Simulation summary

According to DD-PBE0 on HSE06 geometries, Al_Ga-Ca_Ga in GaN (charge +1, spin 1, about C1 symmetry, nucleus: Ga with 4 N at 1.92 to 1.96 Å, 4.05 Å from the atom with the most spin) (remark: the isotropic part lacks core polarization) has an isotropic ⁶⁹Ga hyperfine coupling a of -48.3 MHz and an axial ⁶⁹Ga hyperfine coupling b (A∥ = a + 2b) of 1.16 MHz.